amorphous Al$_{2}$O$_{3}$ bearing 7.2 OH per nm², with adsorbed Mo(C$_{6}$H$_{6}$)$_{2}$ (non-dissociative adsorption, θ = 0.90 nm⁻²) was studied in RPBE-D3//r2SCAN+rVV10 (remark: not checked against measurements; one small patch, and a learned potential made the glass; the surface is metastable, as it has a lower form), where its adsorption energy, defined as E(adsorbate/surface) − E(surface) − E(free adsorbate) equals -0.94 eV. the gas-phase reaction MoCl5 + HF → MoFCl4 + HCl was studied in transition-state theory on PBE0-D3(BJ) (remark: not checked against measurements; the barrier from the reactants' complex may be much higher), where its lg(k′/s⁻¹) at 200 °C and 100 Pa coreactant partial pressure, pseudo-first-order equals 0.4, its lg(k′/s⁻¹) at 300 °C and 100 Pa coreactant partial pressure, pseudo-first-order equals 0.9 and its lg(k′/s⁻¹) at 400 °C and 100 Pa coreactant partial pressure, pseudo-first-order equals 1.2. Within scalar-relativistic r2SCAN, an isolated Sc⁰–Xe⁰ atom pair (spin treatment: unrestricted, state: lowest found) is found to have an expectation value of S² at a separation of 0.25 Å of 3.76, an expectation value of S² at a separation of 0.3 Å of 1.76, an expectation value of S² at a separation of 0.35 Å of 1.38, an expectation value of S² at a separation of 0.4 Å of 0.75, an expectation value of S² at a separation of 0.45 Å of 0.76 and an expectation value of S² at a separation of 0.5 Å of 0.76. Gallium on the aluminum site in zincblende AlP (F$\bar{4}$3m) (zero net charge) was studied in r²SCAN, where its onsite force constant Φ$_{ii}$ of the gallium atom along any direction equals 10.3 eV/Å². wurtzite GaN doped with 33.3% In on the cation sites ((0001)-oriented film at +3% biaxial strain, single Ga$_{32}$In$_{16}$N$_{48}$ special quasirandom structure, monodomain) was studied in r2SCAN+rVV10 (remark: not checked against measurements), where its stiffness matrix element C11 equals 262 GPa, its stiffness matrix element C12 equals 90 GPa, its stiffness matrix element C13 equals 89 GPa, its stiffness matrix element C33 equals 271 GPa and its stiffness matrix element C44 equals 81 GPa. The reaction MoCl5 → MoCl4* + Cl* at a full inhibitor layer of bis(dimethylamino)dimethylsilane (bound by SiMe2(NMe2)2 + H* → SiC4H12N* + C2H7N; 1.7 per nm²) on a-HfO$_{2}$ (6.7 OH/nm²) (1.19 nm² supercell, gas pressure 10 Pa) was studied in transition-state theory on HSE06-D3(BJ)//r2SCAN+rVV10 (remark: not checked against measurements; a higher saddle may lie on the way; a surface atom is drawn up, over an unknown barrier; an unconfirmed saddle; one patch of a glass that a learned potential made; with estimated vibrations), where its log10 of the rate constant of the reverse reaction in s⁻¹ at 400 °C equals -2.9. Within HSE06 on r2SCAN+rVV10 geometries, Mg-doped rocksalt GaN with 6.25% cation substitution and charge-compensating vacancies on 2.08% of the nitrogen sites (cell and ions relaxed to zero stress, single Ga$_{45}$Mg$_{3}$N$_{47}$ SQS cell) (remark: this method missed its lab check) is found to have a calculated VBM–CBM gap (counting any defect levels) of 1.69 eV. Within TASK on r2SCAN+rVV10 geometries, 2H-MoTe2 (P63/mmc) with Nb on 3.12% of the Mo sites (4.1×10²⁰ cm⁻³) (bulk layered crystal, periodic array of neutral dopants, at the undoped r2SCAN+rVV10 lattice, no spin-orbit coupling) (remark: the same calculation in HSE06 missed its lab check) is found to have a shift of the absorption onset to higher energy on adding as many holes to the rigid bands of the undoped host of 0.083 eV, a rigid-band m*$_{opt}$ of the dopant-free host at matched hole concentration of 1.10 m₀ and an unscreened plasma frequency ħω_p (rigid-band model of the undoped host, same hole density) of 0.712 eV. Within harmonic transition-state theory on optB88-vdW//rev-vdW-DF2, the reaction CoCp2* + H* → Co(Cp)* + CpH* on Al/Co-terminated CoAl(110) (remark: the same calculation in rev-vdW-DF2 missed its lab check on barriers; the program warned about an electronic state; the path may rise further; a lower path, on which other bonds change too, may exist; only an estimate, as no saddle converged) is found to have a log₁₀(k$_{1}$/s⁻¹), forward step, per site with θ = 1 for each adsorbed reactant, T = 200 °C of -2.5, a log₁₀(k$_{1}$/s⁻¹), forward step, per site with θ = 1 for each adsorbed reactant, T = 300 °C of 0.2 and a log₁₀(k$_{1}$/s⁻¹), forward step, per site with θ = 1 for each adsorbed reactant, T = 400 °C of 2.1. Within HSE06 ΔSCF on r2SCAN geometries, a carbon divacancy (V$_\text{C}$–V$_\text{C}$) in 4H-SiC (4H polytype, charge -2, on the C site with 4 Si at 1.89 Å, atom: C with 4 Si at 1.85 to 2.25 Å, 3.0 Å from the defect) (remark: such values missed their lab check) is found to have a carbon 1s core-electron binding energy minus its value at the same site in the defect-free lattice of -1.23 eV and a C 1s binding energy minus its site-averaged value in the defect-free lattice of -1.26 eV. A Ga atom (bonded to 4 O at 1.81 to 1.92 Å) (the 2nd highest in coupling of 3 such) in a-InGaZnO (In:Ga:Zn = 1:2:1) (quenched structure 2, no defects) was studied in r²SCAN (remark: such values missed their lab check; a learned potential made the glass), where its ⁷¹Ga quadrupole coupling C_Q (eQV_zz/h) equals 16.6 MHz and its quadrupolar asymmetry parameter η$_{Q}$ equals 0.45. the electron-impact fragmentation of Hf(O)H$_{2}$ gas into the cation HfH$_{2}$⁺ and the atomic anion O⁻ was studied in CCSD(T)//ωB97X-D3(BJ) (remark: not checked against measurements), where its thermochemical threshold E$_{th}$(0 K) equals 13.60 eV. Within rev-vdW-DF2 on r2SCAN+rVV10 geometries, the reaction Zr-O + H2O → Zr-OH + H-O of one molecule with one Zr-O bond in vitreous ZrO$_{2}$ (for one representative 2.05 Å Zr–O bond, attacked Zr coordinated by 7 O, leaving O by 3 Zr, at 98° and 140° to the breaking bond) (remark: the same calculation in r2SCAN+rVV10 missed its lab check on reaction energies; a learned potential made the glass; other bonds change too; the search is unsure in glasses with a metal; the attacked bond doesn't fully break) is found to have a ΔE$_{r}$ with respect to the isolated gas molecule and the empty glass host (exothermic if < 0) of 0.30 eV. The IDB*-type inversion domain boundary on the (11$\bar{2}$0) plane of GaN (P6$_{3}$mc) (image separation of 30 Å) was studied in TASK on r2SCAN geometries (remark: not checked against measurements), where its calculated band gap of the unfaulted crystal equals 3.110 eV. The reaction Cu* + CH3COOH(g) → Cu(CH3COO)* + H* (on O) at a top Cu atom (originally bonded to 1 O) on adsorbate-free Cu$_{2}$O(111) (1.24 nm² supercell) was studied in HSE06-D3(BJ)//r2SCAN+rVV10 (remark: not checked against measurements; a state may be metastable; another spin state is close in energy; its electronic state is in doubt), where its reaction energy ΔE for taking up the ligand equals -0.49 eV. Within r²SCAN, interstitial Li in amorphous Si$_{4}$O$_{5}$N$_{2}$ (total charge +1, sample mean over the set of cells) (remark: a learned potential made the glass) is found to have a Bader charge of Li in the initial state of the migration of 0.93 e, a total spin magnetic moment at the initial NEB endpoint of 0 μB, a nearest-neighbor distance of Li in the initial state of migration of 2.00 angstrom and a network deformation energy of the glass in the initial configuration of the diffusion hop of 0.43 eV. the gas-phase reaction SiH3(OPh) → SiH3 + OPh was studied in PBE0-D3(BJ), where its Si-O internuclear distance to the outgoing ligand in the undissociated reactant equals 1.654 angstrom, its sum of Wiberg-Mayer bond orders to the leaving ligand equals 0.76, its relaxed force constant of the bond that breaks equals 436 N/m, its sum of Bader atomic charges over the leaving ligand in the reactant equals -0.83 e and its D$_{e}$ to unrelaxed fragments equals 410 kJ/mol. outward C diffusion at Pd(111) (1.7 × 10¹⁴ C atoms/cm², migration from the most favorable site 2.15–4.3 Å deep to the most favorable one no deeper than 2.15 Å) was studied in RPBE + harmonic transition-state theory on rescaled rev-vdW-DF2 geometries and vibrations, where its decadic logarithm of the 200 °C rate coefficient in s⁻¹ equals -1.1, its decadic logarithm of the 300 °C rate coefficient in s⁻¹ equals 1.4 and its decadic logarithm of the 400 °C rate coefficient in s⁻¹ equals 3.1. An O atom (bonded to 3 Ga; 3.26 Å from the defect) at interstitial H (charge -1; as a hydroxyl; nearest metals Ga at 2.6 Å, Ga at 2.6 Å, Ga at 2.8 Å, Ga at 2.9 Å and Ga at 3.1 Å) in amorphous-phase Ga$_{2}$O$_{3}$ was studied in HSE06 on r2SCAN geometries (remark: such values missed their lab check; a learned potential made the glass; metals trap two of the electrons, and in HSE06 such forms are almost never as stable as charge +1; includes a lasting rearrangement of the glass), where its C_Q (e²qQ/h) of ¹⁷O equals 5.22 MHz. An H atom (of a hydroxyl; nearest O at 0.972 and 1.99 Å; its O has Zn at 2.02 Å (which has 4 O), Zn at 2.27 Å (5 O), In at 2.30 Å (6 O)) at interstitial H (charge -1; as a hydroxyl; nearest metals Zn at 2.5 Å, In at 2.5 Å, Zn at 2.6 Å, Zn at 2.6 Å and In at 2.7 Å) in a-InGaZnO (In:Ga:Zn = 1:1:4) was studied in r²SCAN (remark: such values missed their lab check, which had only other elements; a learned potential made the glass; it may ionize in a larger cell; metals trap two of the electrons, and in HSE06 such forms are almost never as stable as charge +1; includes a lasting rearrangement of the glass), where its ²H quadrupole coupling C_Q (eQV_zz/h) equals 0.273 MHz and its quadrupolar asymmetry parameter η$_{Q}$ equals 0.01. Within ωB97M-V//PBE0-D3(BJ), the gas-phase reaction Ti(NMe2)(OMe)3 → TiH(OMe)3 + MeN=CH2 (remark: not checked against measurements) is found to have a ΔH(298 K) of reaction of 178.1 kJ/mol, a Gibbs free energy of reaction at 298 K and 1 bar of 130 kJ/mol, a Gibbs free energy of reaction at 500 K and 1 bar of 95 kJ/mol and a Gibbs free energy of reaction at 700 K and 1 bar of 60 kJ/mol. Within PBE0-D3(BJ)//ωB97X-D3(BJ), F-atom loss on electron ionization of gaseous CF$_{2}$Br$_{2}$ (products: CFBr$_{2}$⁺ + F + 2 e⁻) is found to have a thermochemical threshold E$_{th}$(0 K) of 12.72 eV. the gas-phase reaction IrCl3 + NH3 → IrCl2(NH2) + HCl was studied in ωB97M(2)//PBE0-D3(BJ) (remark: not checked against measurements), where its ΔH(298 K) of reaction equals -21.2 kJ/mol. Within r²SCAN, an O atom (bonded to 2 In and 1 Zn at 1.87 to 2.13 Å) in a-InGaZnO (In:Ga:Zn = 4:2:3) (quenched structure 5, no defects) (remark: such values missed their lab check; a learned potential made the glass) is found to have a C_Q (e²qQ/h) of ¹⁷O of 4.15 MHz and a quadrupolar asymmetry parameter η$_{Q}$ of 0.40.